Simulation summary

crystal  functional  remark  reaction barrier measured from the adsorbed reactant [eV]
elementary step SiCl(CH₃)₂* + * → SiClCH₃* + CH₃* on Ru(0001)  rev-vdW-DF2  this method missed its lab check  0.26